Calculated properties

- aniline adsorbed on a free monolayer of WS2, coverage 0.72 per nm², intact: rev-vdW-DF2//r2SCAN+rVV10 (remark: not checked against measurements) adsorption energy (negative if bound) -0.59 eV